First-principles data

With PBE, we obtain for ordered Mo$_{0.5}$W$_{0.5}$O$_3$ [P4mm] a largest normal-mode wavenumber at the simulation cell's Brillouin-zone center of 990.2 cm⁻¹. With PBE, we obtain for a silicon-on-gallium substitution (Si$_\text{Ga}$) in YScGaN$_3$ [P3m1] (1 in 4) (remark: doubtful: it includes the strain energy of another functional's geometry) a ΔE$_{sub}$ of 0.0 eV.